First-principles data

Crystal & Case & Method & Remark & Result \\
\hline
SiCl3N(CH3)2(ads) → N(CH3)2(ads) + SiCl3(ads) on Mo/Si-terminated t-MoSi2(110) & - & harmonic transition-state theory on rev-vdW-DF2 & this method missed its lab check on barriers; only an estimate, as no saddle converged & log10 of the forward rate constant in s⁻¹ at 200 °C 5.2; log10 of the forward rate constant in s⁻¹ at 300 °C 6.7; log10 of the forward rate constant in s⁻¹ at 400 °C 7.8; log10(k_rev/s⁻¹) at 300 °C, per site at unit coverages 3.9; log10 of the reactive sticking probability at 300 °C 0.0 \\
elementary step CHCHCHCHCCHCH* + * → CHCHCCHCH* + C2H2* on Rh(100) & - & harmonic transition-state theory on RPBE//rev-vdW-DF2 & - & log10 of the forward rate constant in s⁻¹ at 200 °C 4.1; log10 of the forward rate constant in s⁻¹ at 300 °C 5.8; log10 of the forward rate constant in s⁻¹ at 400 °C 6.9; log10(k_rev/s⁻¹) at 300 °C, per site at unit coverages 1.0 \\
dissociation of adsorbed HCOOH to adsorbed CHOH and O on Ir(211) with 1.6 preadsorbed acetylacetonate ligands per nm² & 1.82 nm² cell, acac: acetylacetonate & harmonic transition-state theory on optB88-vdW//rev-vdW-DF2 & the same calculation in rev-vdW-DF2 missed its lab check on clean surfaces' barriers; the layer rearranges into a lower form than its reference; the layer has a lower arrangement that the search missed; counts from the reactant's rearranged layer; the top may be too high, as its layer is in a higher form than the reactant's; the search may have missed a lower arrangement of the layer & log10 of the forward rate constant in s⁻¹ at 200 °C 4.4; log10 of the forward rate constant in s⁻¹ at 300 °C 5.7; log10 of the forward rate constant in s⁻¹ at 400 °C 6.6 \\
elementary step Ru(CH2CHCHCH2)(CO)3* → Ru(CH2CHCHCH2)(CO)2* + CO* on Ru(0001) at an O precoverage of 10.1 nm⁻² & A = 1.59 nm² & harmonic transition-state theory on optB88-vdW//rev-vdW-DF2 & the same calculation in rev-vdW-DF2 missed its lab check on clean surfaces' barriers; a ligand is bound by another atom than usual; the barrier may be too high, as the path starts above the reactants' lowest state; the saddle has no imaginary mode on a rigid slab; may be too fast, as any rise to the separated fragments isn't counted & log10 of the forward rate constant in s⁻¹ at 200 °C 9.9; log10 of the forward rate constant in s⁻¹ at 300 °C 10.5; log10 of the forward rate constant in s⁻¹ at 400 °C 10.9 \\